DFT results

We ran harmonic transition-state theory on rev-vdW-DF2 on the reaction Ru(dmbd)(CO)3* → Ru(dmbd)(CO)2* + CO* on Ru(0001) precovered with 0.6 dmbd per nm² (1.59 nm² cell, dmbd: 2,3-dimethylbutadiene) (remark: this method missed its lab check on clean surfaces' barriers; may be too fast, as any rise to the separated fragments isn't counted) and found that its log10 of the reaction probability per collision from the gas (300 °C, if the layer doesn't block it) is 0.0.

When an O atom (bonded to 2 In and 2 Zn; 3.20 Å from the defect) at an O vacancy (charge +2; the missing O was bonded to 3 In and 1 Zn; nearest metals In at 2.4 Å, In at 2.5 Å, Zn at 2.7 Å, In at 2.9 Å and Zn at 3.1 Å) in amorphous In-Ga-Zn-O (In:Ga:Zn = 5:1:6) is calculated with LAK on r2SCAN geometries (remark: such values missed their lab check; a learned potential made the glass), the quadrupole coupling C_Q of ¹⁷O is -2.27 MHz.

When the reaction TiI4* + SiI3* → TiI3* + SiI4* on Si-terminated TiSi(210) (axes b < c < a) is calculated with rev-vdW-DF2 (remark: this method missed its lab check; an adsorbate has partly split; close to its periodic image, so may depend on the cell's size; a lower path, on which other bonds change too, may exist; a much lower path may exist), the activation barrier from the separately adsorbed reactants is 2.49 eV.

When an (100)-oriented 180° domain boundary in polar orthorhombic HfO2, space group Pca2_1 (with the tetragonal pattern reversed and the polar layers in register, at -3% biaxial strain across the polar axis) is calculated with r2SCAN+rVV10 (remark: not checked against measurements), the wall energy is 121.5 mJ/m², the barrier for the whole wall to move one step (with oxygen crossing the cation plane) is 59.1 mJ/m², the field that removes the barrier for the whole wall to move at 0 K (with oxygen crossing the cation plane) is 6.0 MV/cm, the change in polarization across the wall (with oxygen crossing the cation plane) is 132.6 μC/cm² and the expansion across the wall is -5 pm.

When the reaction WCl6(g) + e⁻ → WCl5(g) + Cl⁻(g) is calculated with CCSD(T)//ωB97X-D3(BJ) (remark: not checked against measurements; some of this molecule's thresholds have a large triples correction), the thermochemical threshold energy at 0 K is -1.46 eV.

When the BH2Cl adsorbate on Mo(110) is calculated with rev-vdW-DF2, the shortest bond from adsorbate B to surface Mo is 2.29 Å, the shortest bond from adsorbate H to surface Mo is 1.96 Å, the shortest bond from adsorbate Cl to surface Mo is 2.54 Å, the B-H bond length within the adsorbate is 1.28 Å and the B-Cl bond length within the adsorbate is 1.89 Å.

We ran harmonic transition-state theory on RPBE//rev-vdW-DF2 on HCOOH* → HCO* + OH* on CO-precovered Rh(111) (9.9 CO/nm²) (A = 1.01 nm²) (remark: the barrier may be too high, as the path starts above the reactants' lowest state; the reactant is unbound in this method, so this means little) and found that its log10 of the forward rate constant in s⁻¹ (200 °C) is -8.2, its log10 of the forward rate constant in s⁻¹ (300 °C) is -4.7 and its log10 of the forward rate constant in s⁻¹ (400 °C) is -2.2.

When zinc blende AlN with Hf on 8.33% of the cation sites and C on 8.33% of the anion sites (stress-free, one quasi-random Al44Hf4C4N44 cell) is calculated with r2SCAN+rVV10, the mean Bader charge of Al is 2.48 e, the mean Bader charge of Hf is 2.15 e, the mean Bader charge of N is -2.45 e and the mean Bader charge of C is -2.55 e.